First-principles data

Calculations on interstitial O at the asymmetric 104° grain boundary (2 -3 5)/(-1 0 -1) in MnP-type NiSi (site ranked 111 of 156 from the most stable by a learned potential, 0.79 solute atoms per nm²) with PBEsol (remark: not checked against measurements; may depend on the cell's size) yield an impurity segregation energy measured from its most stable position in bulk NiSi (negative if trapped) of -0.38 eV.